Calculated properties

Calculations on ErCoGa [No. 62] with DFT-PBEsol (remark: 4f moments left out) yield a magnetic moment per atom of 0.00 μ_B/atom.
Calculations on Ba₂ZnSi₂O₇ [No. 15] with hybrid DFT (HSE06) yield a theoretical bandgap of 5.99 eV.
With DFT (r2SCAN), we obtain for NbIr₂ [No. 141] a formation enthalpy of -0.64 eV per atom.
Calculations on interstitial H in Sc6CN2 [C2/m] with DFT (r2SCAN) yield a H binding energy (one added atom) of 0.90 eV, a relaxation volume of one H interstitial of -1.5 Å3 and a change in the cell's net magnetic moment due to a single hydrogen interstitial of 0.00 Bohr magnetons.